DFT results

According to SCAN, Al3GaSb2As2 (Cmm2) has a conduction-band effective mass of 0.13 m_0.

According to PW91, Na$_{3}$Li$_{3}$CdBr$_{8}$ (C2/m) (under biaxial strain of +1.5% in the (100) plane) has a conduction-band effective mass of 0.40 m_0.

According to PBE, LN-type ZnTiO$_{3}$ (+1.5% strain along [1$\bar{1}$00], no Poisson relaxation) (remark: doubtful) has a conduction-band effective mass of 2.12 m_0.

At the PW91 level, monoclinic HfO2 (P21/c) (+2.4% uniaxial strain along [010]) shows a conduction-band effective mass of 1.21 m_0.

According to LDA, monoclinic InGaO$_{3}$ (external pressure of 5 GPa) has a conduction-band effective mass of 0.20 m_0.

According to PBEsol, MgZnGe$_{2}$O$_{6}$ (R3) (-2.4% uniaxial strain parallel to [11$\bar{2}$0]) has a conduction-band effective mass of 0.28 m_0.

According to GLLB-SC, GeSiO$_{4}$ (Cmmm) (external pressure of 6 GPa) has a conduction-band effective mass of 0.40 m_0.

According to LDA, ilmenite CdSnO3 (R-3) (+0.8% uniaxial strain along [0001]) has a conduction-band effective mass of 0.16 m_0.

According to r2SCAN+rVV10, HfCl$_{4}$ (P2/c) has a conduction-band effective mass of 2.60 m_0.

According to r²SCAN, TaNbO$_{5}$ (P2/m) (remark: doubtful) has a conduction-band effective mass of 0.71 m_0.

At the LAK level, Mg3HgSTe3 (Pmm2) shows a conduction-band effective mass of 0.23 m_0.

According to PBEsol, SiC$_{3}$ (Imm2) (+3% strain along [100], no Poisson relaxation) (remark: doubtful) has a conduction-band effective mass of 0.45 m_0.

At the PBEsol level, Cd$_{2}$Zn$_{2}$S$_{3}$Se (P3m1) shows a conduction-band effective mass of 0.12 m_0.

At the PBEsol level, InY4AlN6 (P3m1) shows a conduction-band effective mass of 0.29 m_0.

At the PBEsol level, Ge$_{2}$Si (I$\bar{4}$m2) ((110) biaxial strain, ε$_{∥}$ = +2%, ε$_{⊥}$ = 0) (remark: doubtful) shows a conduction-band effective mass of 0.12 m_0.

According to LDA, Sr$_{2}$TiSnO$_{6}$ (P4/mmm) (remark: doubtful) has a conduction-band effective mass of 1.70 m_0.

According to rev-vdW-DF2, MgZnCl4 (P-4m2) (+2% uniaxial strain along [110]) has a conduction-band effective mass of 0.44 m_0.

According to r²SCAN, cassiterite (SnO$_{2}$) (under biaxial strain of +0.75% in the (110) plane) has a conduction-band effective mass of 0.21 m_0. In the lab, unstrained SnO2 (rutile, P42/mnm) shows an electron mass of 0.24 m_e.

At the r²SCAN level, MgZn$_{4}$O$_{5}$ (C2/m) shows a conduction-band effective mass of 0.25 m_0.

At the r2SCAN+rVV10 level, Na$_{2}$CoSnO$_{4}$ (C2/m) (under biaxial strain of +2% in the (001) plane) (remark: doubtful: the result may have an error that comes from the set-up or the analysis) shows a conduction-band effective mass of 0.39 m_0.

According to r2SCAN+rVV10, Y$_{2}$GeSiO$_{7}$ (Cm) has a conduction-band effective mass of 0.48 m_0.

At the PBE+D3(BJ) level, In$_{3}$GaSe$_{3}$S (P3m1) (under biaxial strain of -1.6% in the (0001) plane) shows a conduction-band effective mass of 0.11 m_0.

According to SCAN, Ta$_{2}$O$_{5}$ (Cmmm) ((001) biaxial strain, ε$_{∥}$ = +1.6%, ε$_{⊥}$ = 0) (remark: doubtful) has a conduction-band effective mass of 0.42 m_0.

According to PBE+D3, anti-Ruddlesden-Popper Sr4P2O (I4/mmm) has a conduction-band effective mass of 0.25 m_0.